Computed values

compound, space group, method, volume [Å³/atom]
ScZr3P4, P2/c, r2SCAN, 19